Computed values

[PBEsol] pseudomorphic Cu on Ni(100) (remark: the same calculation in r2SCAN+rVV10 missed its lab check on wetting): layer 1 addition energy per atom, relative to the equilibrium bulk metal (negative: wets) = -0.26 eV, incremental formation energy per atom of layer 2 vs. unstrained bulk metal = 0.01 eV, energy per unit area to cover the bare substrate with one monolayer taken from the bulk metal = -0.69 J/m^2, mean adatom binding energy in the first ML, gas-phase atom reference (positive = bound) = 4.33 eV, energy per atom to bury the first monolayer beneath the top substrate layer = 0.42 eV
[rev-vdW-DF2] pseudomorphic Ir on Au(100) (remark: the same calculation in r2SCAN+rVV10 missed its lab check on wetting): layer 1 addition energy per atom, relative to the equilibrium bulk metal (negative: wets) = 2.00 eV, incremental formation energy per atom of layer 2 vs. unstrained bulk metal = -0.37 eV, incremental formation energy per atom of layer 3 vs. unstrained bulk metal = 0.28 eV, energy per unit area to cover the bare substrate with one monolayer taken from the bulk metal = 3.76 J/m^2, mean adatom binding energy in the first ML, gas-phase atom reference (positive = bound) = 5.71 eV, energy per atom to bury the first monolayer beneath the top substrate layer = -0.78 eV
[PBEsol] pseudomorphic Co on bare TaC(100) (remark: the same calculation in r2SCAN+rVV10 missed its lab check on wetting): layer 1 addition energy per atom, relative to the equilibrium bulk metal (negative: wets) = 1.10 eV, incremental formation energy per atom of layer 2 vs. unstrained bulk metal = -0.03 eV, incremental formation energy per atom of layer 3 vs. unstrained bulk metal = 0.33 eV, energy per unit area to cover the bare substrate with one monolayer taken from the bulk metal = 1.77 J/m^2, mean adatom binding energy in the first ML, gas-phase atom reference (positive = bound) = 4.72 eV
[rev-vdW-DF2] pseudomorphic Os on Nb(110) (remark: the same calculation in r2SCAN+rVV10 missed its lab check on wetting; a stack has a lower form in a 2×2 cell): layer 1 addition energy per atom, relative to the equilibrium bulk metal (negative: wets) = 0.41 eV, incremental formation energy per atom of layer 2 vs. unstrained bulk metal = 0.83 eV, incremental formation energy per atom of layer 3 vs. unstrained bulk metal = 0.51 eV, energy per unit area to cover the bare substrate with one monolayer taken from the bulk metal = 0.86 J/m^2, mean adatom binding energy in the first ML, gas-phase atom reference (positive = bound) = 8.30 eV, energy per atom to bury the first monolayer beneath the top substrate layer = -0.31 eV
[r²SCAN+rVV10] Os on Ag(100) in pseudomorphic registry (remark: this method missed its lab check on wetting): layer 1 addition energy per atom, relative to the equilibrium bulk metal (negative: wets) = 3.05 eV, incremental formation energy per atom of layer 2 vs. unstrained bulk metal = -0.63 eV, incremental formation energy per atom of layer 3 vs. unstrained bulk metal = 1.06 eV, energy per unit area to cover the bare substrate with one monolayer taken from the bulk metal = 5.88 J/m^2, mean adatom binding energy in the first ML, gas-phase atom reference (positive = bound) = 5.51 eV, energy per atom to bury the first monolayer beneath the top substrate layer = -0.71 eV
[PBEsol] pseudomorphic Cu film on the bare Ti-terminated TiN(111) surface (remark: the same calculation in r2SCAN+rVV10 missed its lab check on wetting; the slab's magnetism may be an artefact): layer 1 addition energy per atom, relative to the equilibrium bulk metal (negative: wets) = -0.15 eV, incremental formation energy per atom of layer 2 vs. unstrained bulk metal = 0.36 eV, incremental formation energy per atom of layer 3 vs. unstrained bulk metal = 0.39 eV, energy per unit area to cover the bare substrate with one monolayer taken from the bulk metal = -0.31 J/m^2, mean adatom binding energy in the first ML, gas-phase atom reference (positive = bound) = 4.22 eV
[RPBE] pseudomorphic Co on Au(111) (remark: the same calculation in r2SCAN+rVV10 missed its lab check on wetting): layer 1 addition energy per atom, relative to the equilibrium bulk metal (negative: wets) = 1.32 eV, incremental formation energy per atom of layer 2 vs. unstrained bulk metal = 0.06 eV, incremental formation energy per atom of layer 3 vs. unstrained bulk metal = 0.46 eV, energy per unit area to cover the bare substrate with one monolayer taken from the bulk metal = 2.78 J/m^2, mean adatom binding energy in the first ML, gas-phase atom reference (positive = bound) = 3.03 eV, energy per atom to bury the first monolayer beneath the top substrate layer = -0.68 eV
[r²SCAN+rVV10] pseudomorphic Pd on V(110) (remark: this method missed its lab check on wetting; the program warned about an electronic state; the slab's magnetism may be an artefact; this method wrongly makes the bulk metal magnetic): layer 1 addition energy per atom, relative to the equilibrium bulk metal (negative: wets) = -0.91 eV, energy per unit area to cover the bare substrate with one monolayer taken from the bulk metal = -2.32 J/m^2
[RPBE] pseudomorphic Pd on Ta(100) (remark: the same calculation in r2SCAN+rVV10 missed its lab check on wetting; this method wrongly makes the bulk metal magnetic): layer 1 addition energy per atom, relative to the equilibrium bulk metal (negative: wets) = -1.47 eV, incremental formation energy per atom of layer 2 vs. unstrained bulk metal = -0.30 eV, incremental formation energy per atom of layer 3 vs. unstrained bulk metal = 0.17 eV, energy per unit area to cover the bare substrate with one monolayer taken from the bulk metal = -2.11 J/m^2
[PBEsol] Ag on Pd(110) in pseudomorphic registry (remark: the same calculation in r2SCAN+rVV10 missed its lab check on wetting): layer 1 addition energy per atom, relative to the equilibrium bulk metal (negative: wets) = -0.51 eV, incremental formation energy per atom of layer 2 vs. unstrained bulk metal = -0.04 eV, incremental formation energy per atom of layer 3 vs. unstrained bulk metal = -0.01 eV, energy per unit area to cover the bare substrate with one monolayer taken from the bulk metal = -0.76 J/m^2, mean adatom binding energy in the first ML, gas-phase atom reference (positive = bound) = 3.59 eV, energy per atom to bury the first monolayer beneath the top substrate layer = 0.42 eV
[RPBE] Pb on Nb(100) in pseudomorphic registry (remark: the same calculation in r2SCAN+rVV10 missed its lab check on wetting): layer 1 addition energy per atom, relative to the equilibrium bulk metal (negative: wets) = -0.90 eV, incremental formation energy per atom of layer 2 vs. unstrained bulk metal = 0.08 eV, energy per unit area to cover the bare substrate with one monolayer taken from the bulk metal = -1.30 J/m^2, mean adatom binding energy in the first ML, gas-phase atom reference (positive = bound) = 3.40 eV, energy per atom to bury the first monolayer beneath the top substrate layer = 2.47 eV
[PBEsol] pseudomorphic Zr on bare ZrN(100) (remark: the same calculation in r2SCAN+rVV10 missed its lab check on wetting): layer 1 addition energy per atom, relative to the equilibrium bulk metal (negative: wets) = 0.01 eV, incremental formation energy per atom of layer 2 vs. unstrained bulk metal = -0.03 eV, incremental formation energy per atom of layer 3 vs. unstrained bulk metal = 0.00 eV, energy per unit area to cover the bare substrate with one monolayer taken from the bulk metal = 0.02 J/m^2, mean adatom binding energy in the first ML, gas-phase atom reference (positive = bound) = 6.78 eV
[RPBE] pseudomorphic Pd on TiN(111), θ_O = 1 ML on the sites of the next N plane (remark: the same calculation in r2SCAN+rVV10 missed its lab check on wetting; this method wrongly makes the bulk metal magnetic; an idealized termination): layer 1 addition energy per atom, relative to the equilibrium bulk metal (negative: wets) = 1.27 eV, incremental formation energy per atom of layer 2 vs. unstrained bulk metal = -0.06 eV, incremental formation energy per atom of layer 3 vs. unstrained bulk metal = 0.02 eV, energy per unit area to cover the bare substrate with one monolayer taken from the bulk metal = 2.62 J/m^2
[rev-vdW-DF2] pseudomorphic Zn on Rh(110) (remark: the same calculation in r2SCAN+rVV10 missed its lab check on wetting): layer 1 addition energy per atom, relative to the equilibrium bulk metal (negative: wets) = -1.37 eV, incremental formation energy per atom of layer 2 vs. unstrained bulk metal = -0.04 eV, incremental formation energy per atom of layer 3 vs. unstrained bulk metal = -0.10 eV, energy per unit area to cover the bare substrate with one monolayer taken from the bulk metal = -2.14 J/m^2, mean adatom binding energy in the first ML, gas-phase atom reference (positive = bound) = 2.48 eV, energy per atom to bury the first monolayer beneath the top substrate layer = 0.71 eV
[PBEsol] coherently strained Os film on bare TiN(100) (remark: the same calculation in r2SCAN+rVV10 missed its lab check on wetting): layer 1 addition energy per atom, relative to the equilibrium bulk metal (negative: wets) = 2.42 eV, incremental formation energy per atom of layer 2 vs. unstrained bulk metal = -0.09 eV, incremental formation energy per atom of layer 3 vs. unstrained bulk metal = 0.88 eV, energy per unit area to cover the bare substrate with one monolayer taken from the bulk metal = 4.35 J/m^2, mean adatom binding energy in the first ML, gas-phase atom reference (positive = bound) = 7.04 eV
[PBEsol] coherently strained W film on bare MgO(100) (remark: the same calculation in r2SCAN+rVV10 missed its lab check on wetting): layer 1 addition energy per atom, relative to the equilibrium bulk metal (negative: wets) = 3.60 eV, incremental formation energy per atom of layer 2 vs. unstrained bulk metal = -0.04 eV, incremental formation energy per atom of layer 3 vs. unstrained bulk metal = 0.49 eV, energy per unit area to cover the bare substrate with one monolayer taken from the bulk metal = 6.56 J/m^2, mean adatom binding energy in the first ML, gas-phase atom reference (positive = bound) = 5.54 eV
[r²SCAN+rVV10] pseudomorphic Fe on Au(110) (remark: this method missed its lab check on wetting; includes a change of the substrate itself; a form with a torn or sheared substrate is lower): layer 1 addition energy per atom, relative to the equilibrium bulk metal (negative: wets) = 0.74 eV, energy per unit area to cover the bare substrate with one monolayer taken from the bulk metal = 1.00 J/m^2, mean adatom binding energy in the first ML, gas-phase atom reference (positive = bound) = 4.14 eV, energy per atom to bury the first monolayer beneath the top substrate layer = -0.20 eV
[r²SCAN+rVV10] pseudomorphic Os on bare TaC(100) (remark: this method missed its lab check on wetting): layer 1 addition energy per atom, relative to the equilibrium bulk metal (negative: wets) = 1.87 eV, incremental formation energy per atom of layer 2 vs. unstrained bulk metal = 0.51 eV, incremental formation energy per atom of layer 3 vs. unstrained bulk metal = 0.74 eV, energy per unit area to cover the bare substrate with one monolayer taken from the bulk metal = 3.01 J/m^2, mean adatom binding energy in the first ML, gas-phase atom reference (positive = bound) = 6.70 eV
[r²SCAN+rVV10] pseudomorphic Ir on V(100) (remark: this method missed its lab check on wetting; the slab's magnetism may be an artefact): layer 1 addition energy per atom, relative to the equilibrium bulk metal (negative: wets) = -1.12 eV, incremental formation energy per atom of layer 2 vs. unstrained bulk metal = 1.27 eV, incremental formation energy per atom of layer 3 vs. unstrained bulk metal = 0.12 eV, energy per unit area to cover the bare substrate with one monolayer taken from the bulk metal = -2.03 J/m^2, mean adatom binding energy in the first ML, gas-phase atom reference (positive = bound) = 8.70 eV, energy per atom to bury the first monolayer beneath the top substrate layer = -0.22 eV
[PBEsol] V on Ni(100) in pseudomorphic registry (remark: the same calculation in r2SCAN+rVV10 missed its lab check on wetting): layer 1 addition energy per atom, relative to the equilibrium bulk metal (negative: wets) = 0.05 eV, incremental formation energy per atom of layer 2 vs. unstrained bulk metal = -0.21 eV, incremental formation energy per atom of layer 3 vs. unstrained bulk metal = 0.17 eV, energy per unit area to cover the bare substrate with one monolayer taken from the bulk metal = 0.13 J/m^2, energy per atom to bury the first monolayer beneath the top substrate layer = -0.59 eV
[PBEsol] pseudomorphic Ti on clean Ta-terminated θ-TaN(0001) (remark: the same calculation in r2SCAN+rVV10 missed its lab check on wetting): layer 1 addition energy per atom, relative to the equilibrium bulk metal (negative: wets) = -0.36 eV, incremental formation energy per atom of layer 2 vs. unstrained bulk metal = 0.01 eV, incremental formation energy per atom of layer 3 vs. unstrained bulk metal = 0.07 eV, energy per unit area to cover the bare substrate with one monolayer taken from the bulk metal = -0.77 J/m^2, mean adatom binding energy in the first ML, gas-phase atom reference (positive = bound) = 6.18 eV
[rev-vdW-DF2] Co on Pd(111) in pseudomorphic registry (remark: the same calculation in r2SCAN+rVV10 missed its lab check on wetting): layer 1 addition energy per atom, relative to the equilibrium bulk metal (negative: wets) = 0.56 eV, incremental formation energy per atom of layer 2 vs. unstrained bulk metal = 0.07 eV, incremental formation energy per atom of layer 3 vs. unstrained bulk metal = 0.33 eV, energy per unit area to cover the bare substrate with one monolayer taken from the bulk metal = 1.35 J/m^2, mean adatom binding energy in the first ML, gas-phase atom reference (positive = bound) = 4.61 eV, energy per atom to bury the first monolayer beneath the top substrate layer = -0.52 eV
[rev-vdW-DF2] Hf on Mg(0001) in pseudomorphic registry (remark: the same calculation in r2SCAN+rVV10 missed its lab check on wetting): layer 1 addition energy per atom, relative to the equilibrium bulk metal (negative: wets) = 1.02 eV, incremental formation energy per atom of layer 2 vs. unstrained bulk metal = -0.29 eV, incremental formation energy per atom of layer 3 vs. unstrained bulk metal = 0.08 eV, energy per unit area to cover the bare substrate with one monolayer taken from the bulk metal = 1.85 J/m^2, mean adatom binding energy in the first ML, gas-phase atom reference (positive = bound) = 5.47 eV, energy per atom to bury the first monolayer beneath the top substrate layer = -0.54 eV
[RPBE] pseudomorphic Ru on Cu(100) (remark: the same calculation in r2SCAN+rVV10 missed its lab check on wetting): layer 1 addition energy per atom, relative to the equilibrium bulk metal (negative: wets) = 1.01 eV, incremental formation energy per atom of layer 2 vs. unstrained bulk metal = 0.24 eV, incremental formation energy per atom of layer 3 vs. unstrained bulk metal = 0.26 eV, energy per unit area to cover the bare substrate with one monolayer taken from the bulk metal = 2.40 J/m^2, mean adatom binding energy in the first ML, gas-phase atom reference (positive = bound) = 4.96 eV, energy per atom to bury the first monolayer beneath the top substrate layer = -0.28 eV
[PBEsol] Ag on Fe(100) in pseudomorphic registry (remark: the same calculation in r2SCAN+rVV10 missed its lab check on wetting): layer 1 addition energy per atom, relative to the equilibrium bulk metal (negative: wets) = -0.37 eV, incremental formation energy per atom of layer 2 vs. unstrained bulk metal = -0.01 eV, incremental formation energy per atom of layer 3 vs. unstrained bulk metal = 0.02 eV, energy per unit area to cover the bare substrate with one monolayer taken from the bulk metal = -0.77 J/m^2, mean adatom binding energy in the first ML, gas-phase atom reference (positive = bound) = 3.46 eV, energy per atom to bury the first monolayer beneath the top substrate layer = 1.43 eV
[rev-vdW-DF2] Co on Fe(100) in pseudomorphic registry (remark: the same calculation in r2SCAN+rVV10 missed its lab check on wetting): layer 1 addition energy per atom, relative to the equilibrium bulk metal (negative: wets) = -0.09 eV, incremental formation energy per atom of layer 2 vs. unstrained bulk metal = 0.11 eV, incremental formation energy per atom of layer 3 vs. unstrained bulk metal = 0.05 eV, energy per unit area to cover the bare substrate with one monolayer taken from the bulk metal = -0.18 J/m^2, mean adatom binding energy in the first ML, gas-phase atom reference (positive = bound) = 5.26 eV, energy per atom to bury the first monolayer beneath the top substrate layer = -0.02 eV
[RPBE] Pb on Mo(100) in pseudomorphic registry (remark: the same calculation in r2SCAN+rVV10 missed its lab check on wetting): layer 1 addition energy per atom, relative to the equilibrium bulk metal (negative: wets) = -0.98 eV, incremental formation energy per atom of layer 2 vs. unstrained bulk metal = 0.12 eV, energy per unit area to cover the bare substrate with one monolayer taken from the bulk metal = -1.55 J/m^2, mean adatom binding energy in the first ML, gas-phase atom reference (positive = bound) = 3.48 eV, energy per atom to bury the first monolayer beneath the top substrate layer = 3.41 eV
[r²SCAN+rVV10] coherently strained Re film on a WSe2 monolayer (remark: this method missed its lab check on wetting; a form with a torn or sheared substrate is lower): layer 1 addition energy per atom, relative to the equilibrium bulk metal (negative: wets) = 4.95 eV, incremental formation energy per atom of layer 2 vs. unstrained bulk metal = -1.00 eV, energy per unit area to cover the bare substrate with one monolayer taken from the bulk metal = 8.41 J/m^2, mean adatom binding energy in the first ML, gas-phase atom reference (positive = bound) = 3.01 eV
[PBEsol] Ni on Ir(110) in pseudomorphic registry (remark: the same calculation in r2SCAN+rVV10 missed its lab check on wetting): layer 1 addition energy per atom, relative to the equilibrium bulk metal (negative: wets) = -0.41 eV, incremental formation energy per atom of layer 2 vs. unstrained bulk metal = 0.22 eV, energy per unit area to cover the bare substrate with one monolayer taken from the bulk metal = -0.64 J/m^2, mean adatom binding energy in the first ML, gas-phase atom reference (positive = bound) = 5.87 eV, energy per atom to bury the first monolayer beneath the top substrate layer = 0.69 eV
[RPBE] Ir on Pd(110) in pseudomorphic registry (remark: the same calculation in r2SCAN+rVV10 missed its lab check on wetting; the program warned about an electronic state; the slab's magnetism may be an artefact): layer 1 addition energy per atom, relative to the equilibrium bulk metal (negative: wets) = 1.11 eV, incremental formation energy per atom of layer 3 vs. unstrained bulk metal = 0.27 eV, energy per unit area to cover the bare substrate with one monolayer taken from the bulk metal = 1.59 J/m^2, mean adatom binding energy in the first ML, gas-phase atom reference (positive = bound) = 5.41 eV, energy per atom to bury the first monolayer beneath the top substrate layer = -0.59 eV
[r²SCAN+rVV10] Ti on Fe(100) in pseudomorphic registry (remark: this method missed its lab check on wetting): layer 1 addition energy per atom, relative to the equilibrium bulk metal (negative: wets) = -0.39 eV, incremental formation energy per atom of layer 2 vs. unstrained bulk metal = 0.02 eV, incremental formation energy per atom of layer 3 vs. unstrained bulk metal = 0.08 eV, energy per unit area to cover the bare substrate with one monolayer taken from the bulk metal = -0.76 J/m^2, mean adatom binding energy in the first ML, gas-phase atom reference (positive = bound) = 5.26 eV, energy per atom to bury the first monolayer beneath the top substrate layer = 0.27 eV
[rev-vdW-DF2] Ir on Rh(111) in pseudomorphic registry (remark: the same calculation in r2SCAN+rVV10 missed its lab check on wetting): layer 1 addition energy per atom, relative to the equilibrium bulk metal (negative: wets) = 0.04 eV, incremental formation energy per atom of layer 2 vs. unstrained bulk metal = 0.03 eV, incremental formation energy per atom of layer 3 vs. unstrained bulk metal = 0.00 eV, energy per unit area to cover the bare substrate with one monolayer taken from the bulk metal = 0.10 J/m^2, mean adatom binding energy in the first ML, gas-phase atom reference (positive = bound) = 7.67 eV, energy per atom to bury the first monolayer beneath the top substrate layer = -0.07 eV